Computed values

- AcMnSi (P4/nmm), double counting: fixed, kelvin: 600: PBEsol+DMFT at 600 K with a fixed double counting magnetic ions' share of the states at the poorer edge of the gap by DMFT, taken as 0 if there is no gap or a wide band sets it 0.0 %
- CaLa₃Ni₄O₁₂ (P4̄2m), double counting: following, kelvin: 600: PBEsol+DMFT at 600 K magnetic ions' share of the states at the poorer edge of the gap by DMFT, taken as 0 if there is no gap or a wide band sets it 0.0 %